Compound	Space group	Functional	Remark	E_form [eV atom⁻¹]
Cs₃Rb₅S₄	Pm, monoclinic	HSE06	-	-1.06
Na2LaBiTe4	P2/m	HSE06	doubtful: it includes the strain energy of another functional's geometry	-1.11
CaHgNi4	F-43m	LDA	doubtful: it includes the strain energy of another functional's geometry	-0.15
InGa₂Al₂P₅	I-4m2, tetragonal	vdW-DF-C09	doubtful: it includes the strain energy of another functional's geometry	-0.41
Hf₃STe₂Se₃	P1, triclinic	r2SCAN+D3(BJ)	-	-1.41
TiPdAuIn	F-43m, cubic	HSE06	-	-0.53
CaScSb	P4/nmm	PET-OMat-S (machine-learned potential)	-	-0.80
Li2InAlSeS3	P1	LDA	-	-1.15